DFT results

Task: estimate the DFT (PBEsol) result for the band of the C-C stretch of CH bonded to two C and Hf (mixed with the bend of CH bonded to two C and Hf; the 2nd highest in wavenumber of 3 such; 6 modes per cell) at the reacting site after the step O-H* + Hf(MeCp)2Me(OMe) → O-Hf(MeCp)2Me* + MeOH on (101)-oriented alpha-cristobalite SiO2 with 4.9 Q3 Si-OH surface sites per nm² (1.6 nm² cell) (remark: the product may have lower forms).
Answer: mean length of the stretching bonds 1.419 Å